First-principles data

* AgY6S4 (C2/m, monoclinic), elements: metals: r²SCAN (remark: another defect is cheaper) minimum anti-site pair energy 4.52 eV
* LiGeSbTe3 (P3m1, trigonal): r2SCAN+rVV10 minimum anti-site pair energy -0.11 eV
* μ-Fe7Ta6: r²SCAN minimum anti-site pair energy 0.50 eV
* Co4ThPr (Pmmm, orthorhombic): r²SCAN minimum anti-site pair energy -0.03 eV
* GaHf2N (P6_3/mmc, hexagonal): r²SCAN minimum anti-site pair energy 4.00 eV
* LaTlTe4 (P4/nbm, tetragonal): r²SCAN minimum anti-site pair energy 1.06 eV
* W3Si4 (I4/mmm, tetragonal): r²SCAN minimum anti-site pair energy 4.44 eV
* sulvanite-type copper vanadium selenide: r²SCAN minimum anti-site pair energy 2.53 eV
* AlCo6Mn5 (Cmmm, orthorhombic): r²SCAN minimum anti-site pair energy -0.35 eV
* GaCo5Mn4 (P4/mmm, tetragonal): r²SCAN minimum anti-site pair energy -0.01 eV
* Mo2W3Nb2 (R-3m, rhombohedral): r²SCAN minimum anti-site pair energy 0.07 eV
* Al4HfC4 (P-3m1, trigonal): r²SCAN minimum anti-site pair energy 2.83 eV
* Sc2GeO5 (C2/c, monoclinic), elements: metals: r²SCAN minimum anti-site pair energy 0.92 eV
* Al3Ti4C6 (P6_3/mmc, hexagonal): r²SCAN minimum anti-site pair energy 1.87 eV
* CdAg2SiSe3S (Cm, monoclinic): r2SCAN+rVV10 minimum anti-site pair energy 0.16 eV
* MgNaP (P4/nmm, tetragonal), elements: metals: r²SCAN minimum anti-site pair energy 1.64 eV